[AM05] MnNiGeSn (F-43m): formation energy from the elements = 0.3 eV/atom
[r²SCAN] trigonal AlBP2 (P3m1): formation energy from the elements = -0.3 eV/atom
[GGA-PBE] LaY3Al8 (C2/m): formation energy from the elements = -0.5 eV/atom
[LDA] tetragonal SrPbRu2O6 (P4/mmm) (remark: doubtful): formation energy from the elements = -1.9 eV/atom
[rev-vdW-DF2] Cd3SSeTe (P3m1) (remark: doubtful: it includes the strain energy of another functional's geometry): formation energy from the elements = -0.5 eV/atom
[GGA-PBE] rhombohedral TaSbMo2O11 (R3m) (remark: doubtful: it includes the strain energy of another functional's geometry): formation energy from the elements = -1.9 eV/atom
[LDA] Ge4Sn (C2/m): formation energy from the elements = 0.0 eV/atom
[LAK] rhombohedral Ge2ZrTiO6 (R3m) (remark: doubtful: it includes the strain energy of another functional's geometry): formation energy from the elements = -2.6 eV/atom